| crystal | symmetry | system | theory | remark | result | observed |
|---|---|---|---|---|---|---|
| As2In4PSb | Cm, No. 8 | - | GGA-PBEsol | - | ρ_calc 5.450 g/cm³; average nearest-neighbor distance 2.616 angstrom; lattice constant a 14.42 angstrom; unit cell dimension b 4.345 angstrom; lattice parameter c 7.526 angstrom; lattice parameter β (conventional cell) 100.1 deg | - |
| Al2O3 | R3m | +1.2% uniaxial strain along [0001] | LDA | - | calculated band gap 4.12 eV | unstrained Al2O3 (phase not stated): band gap 9.2 eV |
| CuBr2 (copper(II) bromide) | - | free-standing 2D crystal | PET-OMat-S (machine-learned potential) | - | lowest optical-branch frequency at the BZ center (negative for an imaginary mode) 40.98 1/cm | - |
| cubic barium titanate | - | - | GW (G0W0@PBE) | - | calculated band gap 3.02 eV | band gap 3.41 eV (thermal gap from high-temperature equilibrium conductivity (above 600 C), conductivity minimum vs PO2) |
| ordered Ta0.5Nb0.5O2 | Cmmm, No. 65 | - | LDA | - | density of states within about 0.2 eV of the Fermi energy 0.462 states/eV per atom | - |
| HgSSeZn | P3m1, No. 156 | (0001) biaxial strain, ε = +1.6% | GGA-PBEsol | - | mean atomic volume 24.4 Å3/atom | - |
| AgFe5O8 | Pmna | - | r²SCAN | - | largest atomic spin magnetic moment 4.020 μB | - |
| TiP (titanium phosphide) | Fm-3m, No. 225 | - | AM05 | - | compression modulus 149 GPa | - |
| ordered InSe0.25S0.75 | P-3m1, No. 164 | - | PBE+D3(BJ) | - | directional harmonic mean hole mass ⟨1/mh*⟩⁻¹ 0.225 m_0 | - |
| Ba2O6SnTi | Pmm2, No. 25 | - | MACE-MPA-0 (machine-learned potential) | - | mean atomic volume 14.0 Å3/atom | - |
| SnCdSTe | R3m | on the lattice of PbCdSTe | GGA-PBE | without LO-TO splitting | top zone-centre optical mode 159 1/cm | - |
| InN2P | P3m1, No. 156 | - | GGA-PBEsol | - | mean atomic volume 14.4 Å3/atom | - |